1. Hf2TiSiO8 [P2/m], at 9 GPa: optB88-vdW hole conductivity effective mass (directional harmonic mean) 1.804 m_e
2. beta-acetonitrile (MeCN), at 2 GPa: TASK (remark: doubtful) hole conductivity effective mass (directional harmonic mean) 1.697 m_e
3. cesium hexafluoroosmate(V) (CsOsF6) [R-3m]: rSCAN (remark: doubtful) hole conductivity effective mass (directional harmonic mean) 8.096 m_e
4. CdMnSe2 [Cm], +1.6% biaxial strain in the (001) plane, other dimensions held: DFT (PBEsol) (remark: doubtful) hole conductivity effective mass (directional harmonic mean) 0.392 m_e
5. 6H-silicon carbide, +2.25% shear strain between [1-100] and [11-20]: DFT (PBEsol) hole conductivity effective mass (directional harmonic mean) 0.681 m_e, median energy of optical excitations 7.180 eV, strain energy per atom 3.096 meV atom⁻¹, τ_shear 4.231 GPa; vs experimental value: SiC (6H, P63mc): hole mass 1 m_e (p-type, Hall measurements)
6. C2H6O6 [P21/c], at 3 GPa: rVV10 (remark: doubtful) hole conductivity effective mass (directional harmonic mean) 1.620 m_e
7. ordered Ga0.5Al0.5P0.5As0.5 [P3m1]: DFT (PBEsol) hole conductivity effective mass (directional harmonic mean) 0.195 m_e
8. alpha-cristobalite silica [P41212], +4.5% shear strain between [001] and [110]: r2SCAN meta-GGA hole conductivity effective mass (directional harmonic mean) 1.887 m_e, strain energy per atom 6.937 meV atom⁻¹, τ_shear 3.412 GPa
9. Mg2HfO4 [C2/m]: DFT-LDA hole conductivity effective mass (directional harmonic mean) 0.833 m_e
10. Sn2PtS6 [C2/m]: optPBE-vdW hole conductivity effective mass (directional harmonic mean) 0.823 m_e
11. Na2MgH4 [I4/mmm]: optB86b-vdW (remark: doubtful) hole conductivity effective mass (directional harmonic mean) 1.046 m_e
12. wurtzite zinc telluride [P63mc], -2.4% biaxial strain in the (10-10) plane, other dimensions held: N12 hole conductivity effective mass (directional harmonic mean) 0.268 m_e, strain energy per atom 13.01 meV atom⁻¹, mean in-plane stress (negative in compression) -3.063 GPa; vs experimental value: unstrained ZnTe (phase not stated): hole mass 0.6 m_e (300 K, zincblende and wurtzite not distinguished)
13. ordered AgZnAl0.5Ga0.5Se3 [P1]: r2SCAN meta-GGA hole conductivity effective mass (directional harmonic mean) 0.896 m_e, Hill-averaged shear modulus G_H 21.82 GPa, Young's modulus (Voigt–Reuss–Hill average) 58.37 GPa, ν_VRH 0.338, longitudinal sound speed in the polycrystalline material 4.113 km s⁻¹
14. CFN [Imm2], at 2 GPa: rSCAN hole conductivity effective mass (directional harmonic mean) 2.662 m_e
15. O3-type sodium cobalt oxide, +0.5% uniaxial strain along [1-100]: WC (remark: doubtful) hole conductivity effective mass (directional harmonic mean) 4.436 m_e
16. ordered W0.5Mo0.5S0.5Se1.5 [C2/m]: rev-vdW-DF2 hole conductivity effective mass (directional harmonic mean) 1.000 m_e
17. InGaPAs [Pmm2]: DFT (PBEsol) (remark: doubtful: the gap is so narrow that the bands may be inverted) hole conductivity effective mass (directional harmonic mean) 0.067 m_e
18. vacancy-ordered double perovskite rubidium hexachloroplatinate, +1% biaxial strain in the (001) plane, other dimensions held: MS-PBEl (remark: doubtful) hole conductivity effective mass (directional harmonic mean) 2.874 m_e
19. Ca5MnSe6 [C2/m]: DFT (PBEsol) (remark: doubtful) hole conductivity effective mass (directional harmonic mean) 1.101 m_e
20. SrCaLu4O8 [Amm2]: MS-PBEl hole conductivity effective mass (directional harmonic mean) 1.408 m_e
21. ordered In0.6Al0.4P0.2Sb0.8 [C2], +1.5% biaxial strain in the (001) plane: DFT (PBEsol) hole conductivity effective mass (directional harmonic mean) 0.065 m_e, strain energy per atom 3.212 meV atom⁻¹, mean in-plane stress (negative in compression) 1.285 GPa
22. C14H14Cl2N2O4Pt [C2/c], at 6 GPa: r2SCAN+D3(BJ) (remark: doubtful) hole conductivity effective mass (directional harmonic mean) 3.078 m_e
23. CoGeF4 [C2/c], at 3 GPa: DFT (PBEsol) (remark: doubtful) hole conductivity effective mass (directional harmonic mean) 3.649 m_e
24. ScInPbCl6 [P312]: DFT (PBEsol) (remark: doubtful) hole conductivity effective mass (directional harmonic mean) 1.651 m_e